First-principles data

## BaMgSF2 (P4mm)
PET-MAD-S 1.6 (machine-learned potential) results
elastic stiffness coefficient c44: 22.32 GPa
Poisson's ratio (Hill): 0.290
polycrystalline longitudinal sound velocity: 4.878 km/s
transverse sound velocity v_t of the polycrystalline aggregate: 2.653 km/s
θ_D^el: 333.3 K

## LaZnSi (Imma)
MACE-MPA-0 (machine-learned potential) results
Hill shear modulus: 40.23 GPa
VRH Young's modulus: 100.8 GPa
Poisson's ratio (Hill): 0.253
polycrystalline longitudinal sound velocity: 4.622 km/s
transverse sound velocity v_t of the polycrystalline aggregate: 2.659 km/s
θ_D^el: 310.9 K

## vanadium pentafluoride (VF5) (P4/n)
HSE06+D3 results
remark: doubtful: two programs disagree under rVV10
unit-cell edge length c: 4.648 Å
shortest F–neighbor distance in the first coordination shell: 1.688 Å

## Li3YSc2S3Te3 (P31m), under biaxial strain of +1.6% in the (10-10) plane, other dimensions fixed
PET-OMAD-S (machine-learned potential) results
remark: without LO-TO splitting
maximum zone-center phonon frequency (no LO-TO splitting): 350 1/cm

## MgZnSe2 (R-3m)
WC results
remark: doubtful: the gap is so narrow that the bands may be inverted
harmonic average of the effective mass of holes over crystal directions: 0.551 m_e

## Zr2RuPd (Fm-3m)
r²SCAN results
mean atomic volume: 17.9 Å³/atom

## NiWF6 (R-3)
r²SCAN results
remark: without LO-TO splitting
maximum zone-center phonon frequency (no LO-TO splitting): 606 1/cm

## Sc6Ga2C (Fm-3m)
SCAN+rVV10 results
mean atomic volume: 19.2 Å³/atom

## Ru2PtCuAl2 (C2)
HSE results
mean atomic volume: 13.6 Å³/atom

## WCu5 (R32)
GGA-PBEsol results
spin polarization near E_F: 5.77 %
Hill shear modulus: 45.55 GPa
VRH Young's modulus: 126.7 GPa
elastic stiffness coefficient c11: 282.2 GPa
elastic stiffness coefficient c12: 173.7 GPa
elastic stiffness coefficient c13: 131.1 GPa

## PZO (PbZrO3) (P2_1/m), under 12 GPa pressure
GGA-PBEsol results
lowest q = 0 optical phonon frequency ν_opt (minus sign if imaginary): 61.46 1/cm
mean high-frequency relative permittivity: 6.777
polarization-averaged long-wavelength refractive index: 2.603
observed: PbZrO3 (Pbam) at ambient pressure: electronic permittivity = 4.8, refractive index = 2.2 (at 589 nm, greatest principal value)

## LiTeF6 (Fm-3m), in the AgTeF6 lattice
HSEsol results
calculated electronic band gap: 0.00 eV

## Zr3MoPt2 (P4/mmm)
DFT-LDA results
density of states within about 0.2 eV of the Fermi energy: 0.915 states/eV per atom

## SrCaSc4O8 (F-43m), (110) in-plane biaxial strain of +2.25%
HSE results
density: 3.675 g/cm3
mean nearest-neighbor separation: 2.160 Å
shortest Sr–neighbor distance in the first coordination shell: 2.318 Å
longest Sr–neighbour distance in the first coordination sphere: 2.337 Å
strain perpendicular to the (110) plane: -1.857 %

## zinc-blende manganese mononitride (F-43m)
LDA (VWN) results
density of states within about 0.2 eV of the Fermi energy: 0.638 states/eV per atom
mean Fermi velocity ⟨v_F⟩: 1.431 10⁵ m/s

## Cu2HgSiSTe3 (Cm)
r²SCAN results
frequency of the highest optical mode at Γ in the computed cell: 447.9 1/cm